DFT results

rMS-RPBEl run on yttrium disilicate [P2₁/m, monoclinic], W substituting for Y (W_Y), 1 of 8 replaced finished: net spin magnetization integrated over the cell = 3.001 μ_B, maximum site-projected spin moment = 2.369 μ_B